| Crystal | Symmetry | Method | Isotropic shear modulus [GPa] | Isotropic Young's modulus [GPa] | Isotropic Poisson's ratio | Elastic constant C11 [GPa] | Elastic constant C12 [GPa] | Elastic constant C13 [GPa] | measured |
|---|---|---|---|---|---|---|---|---|---|
| chalcopyrite ZnSiP2 | I-42d | PBE+D3 | 55.5 | 139 | 0.251 | 144 | 64.4 | 69.2 | - |
| Ir | - | optB88-vdW | 211 | 525 | 0.244 | 569 | 230 | 230 | shear modulus = 209.6 GPa (polycrystal, 293 K), Young's modulus = 517 GPa (polycrystal, annealed), Poisson's ratio = 0.2495 (298 K, quasi-isotropic), C11 = 600 GPa (fcc, single crystal, 298 K), C12 = 242 GPa (single crystal, 300 K) |